{"compound": "In2AlS4", "space_group": "Fd-3m, cubic", "method": "r2SCAN", "optical transmission window width above the lowest-energy plasmon [eV]": 1.25, "width of the photon-energy interval showing hyperbolic behaviour [eV]": 0.00, "chroma": 16, "L*": 42, "a* (redness/greenness)": -6, "CIE 1976 colour parameter b*": -15}
{"compound": "Ruddlesden-Popper Sr2IrO4", "method": "r2SCAN", "optical transmission window width above the lowest-energy plasmon [eV]": 0.69, "width of the photon-energy interval showing hyperbolic behaviour [eV]": 0.85, "chroma": 4, "L*": 55, "a* (redness/greenness)": -3, "CIE 1976 colour parameter b*": -3}
{"compound": "Mg4ScO5", "space_group": "R-3m", "method": "r2SCAN", "optical transmission window width above the lowest-energy plasmon [eV]": 4.12, "width of the photon-energy interval showing hyperbolic behaviour [eV]": 1.05, "chroma": 30, "L*": 63, "a* (redness/greenness)": -17, "CIE 1976 colour parameter b*": 25}
{"compound": "NaBi3Se4", "space_group": "Pm-3m, cubic", "method": "r2SCAN+rVV10", "optical transmission window width above the lowest-energy plasmon [eV]": 0.00, "width of the photon-energy interval showing hyperbolic behaviour [eV]": 0.00, "chroma": 14, "L*": 80, "a* (redness/greenness)": -11, "CIE 1976 colour parameter b*": -9}
{"compound": "Ba5Bi6O18", "space_group": "P321", "method": "r2SCAN", "optical transmission window width above the lowest-energy plasmon [eV]": 0.50, "width of the photon-energy interval showing hyperbolic behaviour [eV]": 0.00, "chroma": 15, "L*": 35, "a* (redness/greenness)": -9, "CIE 1976 colour parameter b*": -12}
{"compound": "LaZrN2", "space_group": "R-3m, rhombohedral", "method": "r2SCAN", "optical transmission window width above the lowest-energy plasmon [eV]": 0.15, "width of the photon-energy interval showing hyperbolic behaviour [eV]": 0.00, "chroma": 31, "L*": 43, "a* (redness/greenness)": 29, "CIE 1976 colour parameter b*": -9}
{"compound": "Ti4Ge2N7", "space_group": "R-3m, rhombohedral", "method": "r2SCAN+rVV10", "optical transmission window width above the lowest-energy plasmon [eV]": 0.01, "width of the photon-energy interval showing hyperbolic behaviour [eV]": 0.54, "chroma": 17, "L*": 43, "a* (redness/greenness)": 8, "CIE 1976 colour parameter b*": -15}
{"compound": "MgZnSc6Ti8N16", "space_group": "P222", "method": "r2SCAN", "optical transmission window width above the lowest-energy plasmon [eV]": 0.00, "width of the photon-energy interval showing hyperbolic behaviour [eV]": 0.00, "chroma": 13, "L*": 56, "a* (redness/greenness)": -13, "CIE 1976 colour parameter b*": -2}
{"compound": "Ba13O12", "space_group": "I4/m", "method": "r2SCAN", "optical transmission window width above the lowest-energy plasmon [eV]": 3.40, "width of the photon-energy interval showing hyperbolic behaviour [eV]": 0.41, "chroma": 7, "L*": 37, "a* (redness/greenness)": -1, "CIE 1976 colour parameter b*": -7}
{"compound": "Rb2Cu3Se3", "space_group": "Cmcm, orthorhombic", "method": "r2SCAN+rVV10", "optical transmission window width above the lowest-energy plasmon [eV]": 1.16, "width of the photon-energy interval showing hyperbolic behaviour [eV]": 1.44, "chroma": 16, "L*": 34, "a* (redness/greenness)": -2, "CIE 1976 colour parameter b*": -16}
{"compound": "Tb2PBr2", "space_group": "P-3m1, trigonal", "method": "r2SCAN", "optical transmission window width above the lowest-energy plasmon [eV]": 0.75, "width of the photon-energy interval showing hyperbolic behaviour [eV]": 1.34, "chroma": 22, "L*": 48, "a* (redness/greenness)": -4, "CIE 1976 colour parameter b*": -21}
{"compound": "Ga3GeO6", "space_group": "Ia-3, cubic", "method": "r2SCAN", "optical transmission window width above the lowest-energy plasmon [eV]": 0.51, "width of the photon-energy interval showing hyperbolic behaviour [eV]": 0.00, "chroma": 38, "L*": 48, "a* (redness/greenness)": 22, "CIE 1976 colour parameter b*": 30}